- amorphous mixed oxide of indium, gallium and zinc in the atomic proportions 5:1:3, O atom (bonded to 1 In, 1 Ga and 1 Zn; 3.51 Å from the defect) at an O vacancy (charge +2; the missing O was bonded to 4 In; nearest metals In at 2.1 Å, In at 2.4 Å, In at 2.5 Å, In at 2.6 Å and Zn at 3.7 Å): r2SCAN (remark: such values missed their lab check; a learned potential made the glass) ¹⁷O quadrupole coupling constant (C_Q) 5.41 MHz, electric-field-gradient (EFG) asymmetry η 0.62
- rutile TiO2 with 2 Sb for Ti and 2 N for O in 8 formula units, lowest arrangement found, stress-free, space group Imm2, the ideal rutile cell's axes a ≤ b: LDA (remark: not checked against measurements) a-axis lattice constant 4.595 Å, cell parameter along the b axis 4.595 Å, c lattice parameter 2.994 Å, formula unit volume Vfu 31.61 Å3, largest absolute difference between a cell angle and 90° 0.3 °
- amorphous InGaZnO4 (a-InGaZnO4), In atom (bonded to 6 O at 2.09 to 2.38 Å), defect-free, quenched sample 2: HSE06 on r²SCAN geometries (remark: such values missed their lab check, which had only other elements; a learned potential made the glass) ¹¹⁵In quadrupolar coupling constant C_Q 203 MHz
- amorphous Al2O3 with 7.2 OH per nm², Cl atom (bonded to Si; Cl-Si 2.21 Å; one of 2 alike) of intact adsorbed Si2Cl6, coverage 0.90 per nm²: r²SCAN ΔSCF on r²SCAN+rVV10 geometries (remark: its lab check passed, but had no case like this; one small patch, and a learned potential made the glass; the surface is metastable, as it has a lower form; a bond of the surface opens) binding energy Eb of the chlorine 2p3/2 level with respect to the vacuum level of the surface without adsorbates (calibrated to one measured line) 203.82 eV
- amorphous mixed oxide of indium, gallium and zinc in the atomic proportions 1:4:1, O atom (bonded to 1 In and 2 Ga at 1.82 to 2.07 Å), defect-free, quenched sample 1: r²SCAN with semicore states (remark: such values missed their lab check; a learned potential made the glass) ¹⁷O quadrupole coupling constant (C_Q) 6.42 MHz
- (Ca, Ge) co-doped layered hexagonal GaN with 16.7% Ca and 16.7% Ge on the cation sites, layers held flat, stress-free, one quasi-random Ga32Ca8Ge8N48 cell: HSE06 on r²SCAN+rVV10 geometries (remark: not checked against measurements) energy relative to the wurtzite phase 405.5 meV per formula unit
- HfF4(100), reaction Hf* + 4 F* + iPrOH(g) → Hf vacancy + HfF3(OiPr)(g) + HF(g) at a top Hf atom (originally bonded to 6 F), 1.52 nm² cell: rev-vdW-DF2//r²SCAN+rVV10 (remark: r2SCAN+rVV10 missed its lab check on which materials etch) energy change of the overall reaction per etched atom 3.00 eV
- surface reaction SiI3N(C(CH3)(NCH3))(CH3)(ads) → Me-amd(ads) + SiI3(ads) on NiSi2(111) (Si termination), Me-amd: N,N'-dimethylacetamidinate: harmonic transition-state theory on r²SCAN+rVV10//rev-vdW-DF2 (remark: the same calculation in rev-vdW-DF2 missed its lab check on barriers; only an estimate, as no saddle converged) log10 of the site-normalized backward rate constant in s⁻¹ at unit coverages, 300 °C -1.7, log10 of the probability of reaction per surface impingement from the gas at 300 °C -1.4
- Si-doped antipolar orthorhombic Pbca Hf0.5Zr0.5O2 with 6.25% of the cation sites occupied by Si, clamped to the polar phase's (001) plane at -2% biaxial strain, in its own lowest orientation, one quasi-random Hf15Zr15Si2O64 cell: r2SCAN (remark: not checked against measurements) minimum pseudocubic lattice parameter 4.934 Å, median of the three pseudocubic lattice parameters 5.105 Å, maximum pseudocubic lattice parameter 5.213 Å
- gas-phase dissociation Cp⁺ → C5H4⁺ (SMILES [C]1C=CC=C1) + H, parent molecule: cyclopentadienyl radical: ωB97M-V//ωB97X-D3(BJ) (remark: not checked against measurements) reaction energy for dissociation at 0 K 5.09 eV
- gaseous Zn(OMe), name: methoxozinc: CCSD(T)//ωB97X-D3(BJ) (remark: not checked against measurements; the ion is at best metastable) adiabatic IE 8.33 eV
- Ir (space group Fm-3m), free-standing 1.78 nm thick (111) film, 8 atomic layers, with 7.8 H atoms/nm² adsorbed in an ordered layer on the top face: r2SCAN H height above the topmost atom of the film 1.59 Å, d_min(H_ads–Ir) 1.59 Å
- the gas-phase dissociative ionization e⁻ + TiCl(NH2)2 → TiCl(NH2) + NH2⁺ + 2 e⁻: ωB97M-V//ωB97X-D3(BJ) (remark: not checked against measurements) 0 K thermochemical threshold energy 15.08 eV
- (Zn, Ti) co-doped layered hexagonal AlN with 25% Zn and 25% Ti on the cation sites, layers held flat, stress-free, one quasi-random Al24Zn12Ti12N48 cell: HSE06 on r²SCAN+rVV10 geometries (remark: not checked against measurements) energy relative to the wurtzite phase 117.6 meV per formula unit
- P21/c monoclinic phase of HfO2 with Sn dopants occupying 18.8% of cation sites, stress-free, one quasi-random Hf26Sn6O64 cell: r²SCAN+rVV10 (remark: not checked against measurements) minimum pseudocubic lattice parameter 5.104 Å, median of the three pseudocubic lattice parameters 5.141 Å, maximum pseudocubic lattice parameter 5.312 Å
- transition state for the gas-phase addition reaction MoO2I2 + SiH2Cl2 → MoO(SiH2ClO)ClI2, singlet path: ωB97X-D3(BJ) length of the Si-Cl bond being cleaved 2.35 Å, MBO(Si–Cl) for the breaking bond 0.58, incipient Mo–Cl bond distance 2.46 Å, MBO(Mo···Cl) for the bond being formed 0.68, incipient Si–O bond distance 1.82 Å, MBO(Si···O) for the bond being formed 0.68
- indium–tantalum neutral-atom pair in isolation, lowest electronic state found, head-on collision, by centre-of-mass energy: scalar-relativistic ωB97M-V (remark: not checked against measurements) minimum approach distance at an energy of 300 eV 0.976 Å, minimum approach distance at an energy of 1000 eV 0.734 Å, minimum approach distance at an energy of 3000 eV 0.541 Å
- H2O on NH2/H-terminated GaN(10-10), one NH2 per top Ga and one H per top N, coverage 1.01 per nm², intact: HSE06-D3//r²SCAN+rVV10 (remark: not checked against measurements) Ead (negative values indicate attraction to the surface) -0.54 eV
- gas-phase reaction WO2(NH2)2 → WO2(NH2) + NH2: a collision-limit estimate on r²SCAN-D4//PBE0-D3(BJ) (remark: not checked against measurements) common logarithm of an upper bound on the high-pressure-limit rate constant in s⁻¹ at 200 °C -26.1, common logarithm of an upper bound on the high-pressure-limit rate constant in s⁻¹ at 300 °C -18.4, common logarithm of an upper bound on the high-pressure-limit rate constant in s⁻¹ at 400 °C -12.9
- dissociation of gaseous TiCl3(NH2)⁺ into TiCl2(NH2) and Cl⁺: ωB97M-V//ωB97X-D3(BJ) (remark: not checked against measurements) reaction energy for dissociation at 0 K 6.91 eV
- H2* → 2 H* on CO-precovered Mo(110) (12.5 CO/nm²), 1.12 nm² cell: harmonic transition-state theory on rev-vdW-DF2 (remark: this method missed its lab check on clean surfaces' barriers) 200 °C forward rate constant, log10(k/s⁻¹) 1.6, 300 °C forward rate constant, log10(k/s⁻¹) 3.0, 400 °C forward rate constant, log10(k/s⁻¹) 3.9, log10 of the site-normalized backward rate constant in s⁻¹ at unit coverages, 300 °C 4.6, decadic logarithm of the reactive sticking coefficient at 300 °C in the absence of blocking by the layer -8.6
- silicon, Tc(i) defect, net spin 1 μB at charge 0 and 2 μB at charge -1: HSE06 (remark: such values missed their lab check) reorganisation energy λ for q = 0, starting at the q = -1 equilibrium geometry 0.02 eV, electron–phonon coupling strength (Huang–Rhys factor) in charge state 0, from the geometry of charge state -1 0.63, 1D effective phonon energy ħΩ, charge 0, 0/-1 CCD 29 meV, reorganisation energy λ for q = -1, starting at the q = 0 equilibrium geometry 0.02 eV, electron–phonon coupling strength (Huang–Rhys factor) in charge state -1, from the geometry of charge state 0 0.61, 1D effective phonon energy ħΩ, charge -1, 0/-1 CCD 29 meV
- Cu (111), bare, SiH2I2 adsorbed on a full inhibitor layer of butanethiol (bound by BuSH → C4H9S* + ½ H2; 6.1 per nm²), less one molecule per cell,, 1.48 nm² cell: rev-vdW-DF2//r²SCAN+rVV10 (remark: not checked against measurements) molecular E_ads, negative for exothermic adsorption -0.67 eV
- MFM capacitor at V = 0 (film: Pca21 Hf0.5Zr0.5O2 (001), both electrodes: W (110)), 8 cation planes thick, ordered alloy, bcc W strained to fit the film, abrupt single-domain model, polarization counted from cubic fluorite, with Al in place of all the outermost cations and 1/2 O removed for each outermost cation at its top interface, polarized toward the top interface, at the interface that the polarization points away from: r²SCAN+rVV10 (remark: not checked against measurements) 2D density of O(film)···W(electrode) close contacts 18.9 per nm², minimum d(O–W) across the interface (film O, electrode W) 2.07 Å, average O(film)–W(electrode) contact distance 2.18 Å, 2D density of Zr(film)···W(electrode) close contacts 13.9 per nm², minimum d(Zr–W) across the interface (film Zr, electrode W) 2.94 Å, average Zr(film)–W(electrode) contact distance 3.41 Å